Simulation summary

At the r²SCAN level, hexagonal CoNbB$_{4}$ (space group No. 191) shows an interband ε2 (0.5 eV) of 55, an interband ε2 (0.75 eV) of 48, an interband ε2 (1 eV) of 37, an interband ε2 (1.25 eV) of 33, an interband ε2 (1.5 eV) of 30 and an interband ε2 (2 eV) of 22.